Within HSE06 (partly with r2SCAN force constants) + T-matrix and Boltzmann transport, Si-site W (W(Si)) in 4H-SiC (defects of charge +2 on quasi-cubic Si sites of the 4H lattice, mean over crystal directions, ignoring scattering by free carriers) (remark: the same calculation in r2SCAN missed its lab check on dopants that give free carriers; the defect's scattering is probably a little low; from a small supercell, whose images affect the defect strongly) is found to have a 300 K lattice thermal conductivity at a defect density of 1E17 cm-3 of 462 W/(m·K), a 300 K lattice thermal conductivity at a defect density of 1E18 cm-3 of 413 W/(m·K), a κL at 300 K with 1 × 10¹⁹ defects/cm³ of 295 W/(m·K) and a lattice contribution to the thermal conductivity at 300 K with 1 × 10²⁰ defects per cm³ of 130 W/(m·K).